First-principles data

Task: estimate the PBEsol result for RbSe4I (F-43m).
Answer: N(E) within ~0.2 eV of E$_{F}$ 1.657 states/eV per atom

Q: What does PW91 give for trigonal Si$_{3}$Ge$_{2}$Sn (P3m1, no. 156)?
A: The N(E) within ~0.2 eV of E$_{F}$ is 0.055 states/eV per atom.

Task: estimate the PBE result for monoclinic WTaGe$_{2}$Si$_{2}$ (C2, no. 5).
Answer: N(E) within ~0.2 eV of E$_{F}$ 0.389 states/eV per atom

Task: estimate the PBE result for orthorhombic Ti$_{3}$Mo$_{2}$N$_{5}$ (Immm, no. 71).
Answer: N(E) within ~0.2 eV of E$_{F}$ 0.432 states/eV per atom